[r2SCAN] W8Co in I4/mmm, on the lattice of V8Co: mean distance to the nearest neighbour = 2.526 Å, mean distance from the W site to its 14 nearest neighbours = 2.726 Å
[mBJ] lanthanum yttrium indium sulfide (La2YIn3S6) in C2/m, (010) biaxial strain, ε = +2.25% (remark: doubtful): mean electron mass = 2.84 m_e
[TASK] Zn2Cd2S3Se in Pmm2: calculated smallest direct gap = 2.700 eV
[LDA] copper silver phosphide (Cu5AgP) in P4/mmm, +4.5% [110]/[001] shear strain: density of states within about 0.2 eV of the Fermi level = 0.326 states/eV per atom, energy relative to the unstrained cell = 4.012 meV/atom, shear stress = 2.148 GPa